Computed values

Compound, Symmetry, Theory, Result
RhSBr, C2/m, r²SCAN+rVV10, nearest neighbours (Rh–S) 2.30 Å; nearest neighbours (Rh–Br) 2.61 Å
CsAgSnCl6, P312, r²SCAN+rVV10, energy of formation -1.37 eV/atom